Computed values

Y3O4F [C2/c, #15] was studied in hybrid DFT (HSE06), where its calculated bandgap equals 4.01 eV. Within r2SCAN+rVV10, AlTeBr [Pnnm] is found to have a calculated bandgap of 3.25 eV. Mg3Zr9C2N10 [P-3m1, #164] was studied in DFT (PBEsol), where its calculated bandgap equals 0.00 eV. Within DFT (r2SCAN), Ir4ZnGa2Ge3 [P2_12_12, #18] is found to have a calculated bandgap of 0.00 eV. YCu3Te3 [R-3, #148] was studied in TASK, where its calculated bandgap equals 1.29 eV. In the lab, YCu3Te3 (trigonal, P-3) shows a band gap of 0.72 eV (thermal gap from conductivity). Within DFT (r2SCAN), InNb3S6 [P6_322, #182] is found to have a calculated bandgap of 0.00 eV. BeHfN2 [R-3m, #166] was studied in DFT (r2SCAN), where its calculated bandgap equals 2.14 eV. Within DD-RSH-CAM with spin-orbit coupling, RbAsCl6 [F-43m, #216] is found to have a calculated bandgap of 3.78 eV. ordered Na0.5Li0.5BeAs [P4/nmm, #129] was studied in hybrid DFT (HSE06), where its calculated bandgap equals 1.76 eV. Within hybrid DFT (HSE06), BeInAsTe [R3m, #160] is found to have a calculated bandgap of 1.63 eV. Within hybrid DFT (HSE06), IrSiS [P2_1/c, #14] is found to have a calculated bandgap of 1.84 eV. Within HSE06+D3, AlSi8S [P-3m1] is found to have a calculated bandgap of 1.13 eV. Within hybrid DFT (HSE06), InGa2N3 [Cc, #9] is found to have a calculated bandgap of 2.16 eV. HfSnO4 [P2/c, #13] was studied in hybrid DFT (HSE06), where its calculated bandgap equals 5.20 eV. BaCa2Cd4Zn2P6 [C2/m, #12] was studied in hybrid DFT (HSE06), where its calculated bandgap equals 1.69 eV. Within DD-RSH-CAM with spin-orbit coupling, Al3AsSe2S [Cm, #8] is found to have a calculated bandgap of 2.99 eV.